Within r2SCAN, Mn at the Σ11 (113)[1-10] symmetric tilt grain boundary in bcc Mo (most favorable segregation site, 1 solute per 0.99 nm²) is found to have a shortest Mn-Mo distance from the solute of 2.42 Å, a Bader charge of the Mn solute of -0.14 e, a Hirshfeld magnetic moment of the Mn solute of 2.42 μB and a Voronoi volume of the Mn solute of 14.2 Å³.

the perovskite phase of LaAlO3 ((001) film at +3% biaxial strain, space group Imma, pseudocubic axes a ≤ b, single domain at 0 K and fixed strain) was studied in r²SCAN+rVV10 with its own Born charges and ε∞ (remark: not checked against measurements), where its static permittivity along a equals 35.4, its static permittivity along b equals 35.4 and its static permittivity along c equals 23.0.

Within PBEsol + Boltzmann transport, Ta3AlC2 (P6_3/mmc) (remark: the same calculation in r2SCAN missed its lab check) is found to have an electron mean free path at 295 K, as ρλ over the phonon-limited resistivity (along a) of 29.6 nm, an electron mean free path at 295 K, as ρλ over the phonon-limited resistivity (along c) of 26.3 nm, a current-weighted electron mean free path at 295 K (along a) of 31.6 nm and a current-weighted electron mean free path at 295 K (along c) of 28.1 nm.

Within PBE0-D3(BJ)/SMD//B3LYP-D4, the aqueous cleavage of the Hf-O bond of Hf(OH)3-OAl(OH)2(H2O) (a cluster model of doped or mixed HfO2) by HF2⁻ (microsolvated by 3 extra waters, 1 mol/L etchant, metal binds the entering ligand first) (remark: this method missed its lab check; includes the metal's uptake of water; the metal may hold too few waters; forms with a further bridge, which can be much lower, were left out) is found to have a Gibbs energy of the reactant complex relative to the separated reactants (25 °C) of -53.9 kJ/mol, a Gibbs energy of the first transition state relative to the separated reactants (Hf-F forms, 25 °C) of -15.2 kJ/mol, a Gibbs energy of the first intermediate relative to the separated reactants (with the bond whole and a new group other than water on the metal, 25 °C) of -98.8 kJ/mol, a Gibbs energy of the second transition state relative to the separated reactants (Hf-F forms, 25 °C) of -49.4 kJ/mol, a Gibbs energy of the second intermediate relative to the separated reactants (with the bond whole and a new group other than water on the metal, 25 °C) of -121.5 kJ/mol and a Gibbs energy of the third transition state relative to the separated reactants (Hf-O breaks, 25 °C) of -72.9 kJ/mol.